First-principles data

Task: estimate the hybrid DFT (HSE06) result for SbP3O9 in #9.
Answer: theoretical lowest direct bandgap 6.12 eV

Q: What does hybrid DFT (HSE06) give for P3N3Br3F3 in #36?
A: The theoretical lowest direct bandgap is 5.99 eV.